[r2SCAN with a full core hole] a-InGaZnO4, O atom (neighbours Ga at 2.05 Å (which has 6 O), Zn at 2.05 Å (5 O), Ga at 2.09 Å (4 O), In at 2.15 Å (5 O); 2.85 Å from the defect) at an O vacancy (charge 0; the missing O was bonded to 2 Ga and 1 Zn; nearest metals Ga at 1.6 Å, Zn at 1.6 Å, Ga at 1.7 Å, Zn at 3.1 Å and In at 3.3 Å), 1 eV broadening, energy scale calibrated to ZnO's measured peak (remark: such values missed their lab check; a learned potential made the glass): E_onset (O K-edge, σ = 0.25 Mb) = 531.50 eV, centre of gravity of the oxygen K-edge X-ray absorption spectrum over 528–548 eV = 538.59 eV, O K-edge NEXAFS peak position (1st of 4) = 534.8 eV, energy of the 2nd of 4 maxima in the oxygen K-edge X-ray absorption spectrum = 538.9 eV, O K-edge XANES peak position (peak 3 of 4) = 541.2 eV, O K-edge XAS peak position (4th of 4 peaks) = 545.3 eV